orthorhombic Ni3Rb2S4 (space group Fmmm) by r²SCAN -> averaged LO-phonon energy ELO 13 meV
monoclinic Mg3Nb2O8 (space group C2/m) by r²SCAN -> averaged LO-phonon energy ELO 82 meV
orthorhombic GeSi (space group Pmma) by r²SCAN -> averaged LO-phonon energy ELO 17 meV
MgTe (space group R3m) by r2SCAN+rVV10 and r2SCAN -> averaged LO-phonon energy ELO 36 meV